| Formula | Symmetry | Functional | b-axis hole mass mh,b [m₀] | Hole effective mass at 11 degrees from the crystallographic a direction [m₀] |
|---|---|---|---|---|
| ZnTa2(P2O7)3 | P2_1/c | r2SCAN | 9.4 | 21 |